At the optB88-vdW level, a neutral F interstitial in KSnFBr2 in P21/m (30-atom cell, from the pure elements) (remark: doubtful: it includes the strain energy of another functional's geometry) shows a formation energy E<sub>f</sub> of -1.40 eV.